First-principles data

Li5URh6 (No. 65) was studied in DFT-r2SCAN, where its calculated E_gap equals 0.00 eV. La3SbSe6 (No. 36) was studied in r²SCAN+rVV10, where its density-of-states mass of conduction electrons equals 1.8 m_0, its effective density of states in the conduction band at 300 K equals 5.8e+19 per cm³, its E_CB2 − E_CB1 equals 0.19 eV, its hole effective mass mp* equals 2.4 m_0, its DOS effective mass m*_DOS (holes) equals 4.2 m_0 and its NV (300 K) equals 2.2e+20 per cm³. K3GaS3 (No. 12) was studied in r²SCAN + SOC, where its Eg (r2SCAN+SOC) equals 3.29 eV. Within DFT-r2SCAN, Mn5Ga2Si (No. 139) is found to have a log-log slope of magnetic moment versus volume of 1.12 and a bulk modulus of 126 GPa. NiSO3·6H2O (No. 146) was studied in r²SCAN+U+rVV10, where its average Bader charge of Ni equals 1.44 e, its average Bader charge of H equals 0.64 e, its average Bader charge of S equals 2.60 e and its average Bader charge of O equals -1.30 e. ZrTi2Zn (No. 123) was studied in DFT-r2SCAN, where its real part of the relative permittivity at 633 nm equals -2.7 and its ε″(633 nm) equals 24. scandium thiophosphate (No. 2) was studied in DFT-HSE06, where its calculated E_gap equals 2.73 eV. KCrSnS4 (No. 6) was studied in r²SCAN shifted to the HSE06 gap, where its refractive index at 589 nm normal to the ab plane equals 2.33, its refractive index n along [010] at λ = 589 nm equals 2.73 and its refractive index along the a axis at 589 nm equals 2.76. Within DFT-r2SCAN, NiPtCuZn (No. 216) is found to have a plasma energy of 5.43 eV, a vF,rms of 8.51 ×10⁵ m/s and a bulk resistivity × electron mean free path of 14.2 ×10⁻¹⁶ Ω m². K2Be2AmF8 (No. 166) was studied in DFT-r2SCAN, where its distance to the convex hull equals 0.0 meV/atom, its cohesive energy Ec equals 4.92 eV/atom, its density equals 4.72 g/cm³ and its formation energy per atom including spin-orbit coupling equals -3.462 eV/atom. K2MgZn2Se4 (No. 12) was studied in r²SCAN+rVV10, where its electric field gradient Vzz at K equals -0.64 ×10²¹ V/m², its asymmetry parameter of the electric field gradient at K equals 0.33, its abs(CQ) for K equals 0.940 MHz, its highest-frequency K NQR line equals 0.479 MHz, its electric field gradient Vzz at Mg equals 2.34 ×10²¹ V/m² and its asymmetry parameter of the electric field gradient at Mg equals 0.09. Mg3PtN (No. 221) was studied in DFT-r2SCAN, where its calculated SOC-corrected band gap equals 0.00 eV.